zirconium titanium silicide (ZrTiSi4) in F222, (1 1 0) surface plane, 4.3 Å film by PBE => mean distance to the closest neighbouring atom 2.477 Å, geometric slab thickness excluding atomic radii 3.057 Å, shortest interatomic distance 2.399 Å
Au-Cd compound AuCd in R-3m, (11-20) surface plane, 6.0 Å film by PBEsol => mean distance to the closest neighbouring atom 2.736 Å, geometric slab thickness excluding atomic radii 4.798 Å, shortest interatomic distance 2.706 Å
alpha-nickel monosulfide, (10-10) surface plane, 12.0 Å film by PBE => mean distance to the closest neighbouring atom 2.341 Å, geometric slab thickness excluding atomic radii 10.82 Å, shortest interatomic distance 2.326 Å
BiSbSeTe2 in R3m, free-standing 2D crystal, 1 layer by PBE+D3(BJ) => mean distance to the closest neighbouring atom 2.971 Å, vertical height h between the lowest and highest atoms 7.373 Å, unit-cell edge length a 4.205 Å
indium aluminum antimonide (In4AlSb5) in Imm2, (1 0 0) surface plane, 4.6 Å film by PBEsol => mean distance to the closest neighbouring atom 2.727 Å, geometric slab thickness excluding atomic radii 3.051 Å, shortest interatomic distance 2.626 Å
calcium dichloride in R-3m, free-standing 2D crystal, 3 layers by rev-vdW-DF2 => mean distance to the closest neighbouring atom 2.744 Å, vertical height h between the lowest and highest atoms 14.25 Å, average layer spacing d_avg 5.718 Å
indium aluminum antimonide (InAl2Sb3) in P3m1, (11-20) surface plane, 4.5 Å film by PBE => mean distance to the closest neighbouring atom 2.676 Å, geometric slab thickness excluding atomic radii 3.118 Å, shortest interatomic distance 2.639 Å
Cu3Ti-type Cu3Sn, (1 0 0) surface plane, 8.5 Å film by PBEsol => mean distance to the closest neighbouring atom 2.600 Å, geometric slab thickness excluding atomic radii 6.787 Å, shortest interatomic distance 2.555 Å
NaIn in Pm-3m, (110) surface, 10.7 Å film by PBE => mean distance to the closest neighbouring atom 3.247 Å, geometric slab thickness excluding atomic radii 9.651 Å, shortest interatomic distance 3.158 Å
Sn2Si2S2TeSe5, free-standing 2D crystal by PBEsol => mean distance to the closest neighbouring atom 2.458 Å, vertical height h between the lowest and highest atoms 3.246 Å, unit-cell edge length a 7.105 Å, b 12.82 Å, average distance d_avg from Se to the 3 nearest atoms 2.580 Å, average distance d_avg from Te to the 3 nearest atoms 2.811 Å
CuPt-ordered Ga2PAs in R3m, (11-20) surface plane, 3.9 Å film by PBEsol => mean distance to the closest neighbouring atom 2.322 Å, geometric slab thickness excluding atomic radii 2.588 Å, shortest interatomic distance 2.285 Å
Mg3HgSTe3 in P3m1, (11-20) surface, 6.7 Å film by PBEsol => mean distance to the closest neighbouring atom 2.617 Å, geometric slab thickness excluding atomic radii 5.107 Å, shortest interatomic distance 2.360 Å